Calculated properties

## orthorhombic NdNb2O6F (Imma)
HSE06 under pressure (with r2SCAN's cells and pressures) results
remark: 4f levels left out
HSE06 volume deformation potential of the minimum direct band gap: -3.85 eV

## monoclinic Ca2NdNbO6 (Pc)
HSE06 under pressure (with r2SCAN's cells and pressures) results
remark: 4f levels left out
HSE06 volume deformation potential of the minimum direct band gap: -1.15 eV

## rhombohedral MgTiN2 (R-3m)
HSE06 under pressure (with r2SCAN's cells and pressures) results
HSE06 volume deformation potential of the minimum direct band gap: -1.62 eV

## cubic LiBC4N4 (P-43m)
HSE06 under pressure (with r2SCAN's cells and pressures) results
HSE06 volume deformation potential of the minimum direct band gap: 0.24 eV

## CsDyO2 (P63/mmc)
HSE06 under pressure (with r2SCAN+rVV10's cells and pressures) results
remark: 4f levels left out
HSE06 volume deformation potential of the minimum direct band gap: -1.47 eV

## CaTi(BO3)2 (R-3)
HSE06 under pressure (with r2SCAN's cells and pressures) results
HSE06 volume deformation potential of the minimum direct band gap: -2.99 eV